At the r²SCAN+rVV10 level, amorphous La50Nb37Ta13 oxide (remark: a learned potential made the glass; this method failed its lab check; its conductivities tend to be low) shows a harmonic Allen-Feldman heat conductivity at 300 K of 0.703 W/mK and a thermal diffusivity a (T = 300 K) of 0.319 mm²/s.
According to r²SCAN+rVV10, amorphous Ge22Se78 (at.%) (remark: a learned potential made the glass; this method failed its lab check; its conductivities tend to be low) has a harmonic Allen-Feldman heat conductivity at 300 K of 0.133 W/mK and a thermal diffusivity a (T = 300 K) of 0.104 mm²/s.
According to r²SCAN+rVV10, amorphous Ta2O5–GeO2–ZrO2 (40.8 mol% Ta2O5, 42.3 mol% GeO2, 16.9 mol% ZrO2) (remark: a learned potential made the glass; this method failed its lab check; its conductivities tend to be low) has a harmonic Allen-Feldman heat conductivity at 300 K of 0.605 W/mK and a thermal diffusivity a (T = 300 K) of 0.287 mm²/s.
According to r²SCAN+rVV10, amorphous Ta2O5–TiO2–Bi2O3 (35.7 mol% Ta2O5, 57.1 mol% TiO2, 7.1 mol% Bi2O3) (remark: a learned potential made the glass; this method failed its lab check; its conductivities tend to be low) has a harmonic Allen-Feldman heat conductivity at 300 K of 0.761 W/mK and a thermal diffusivity a (T = 300 K) of 0.323 mm²/s.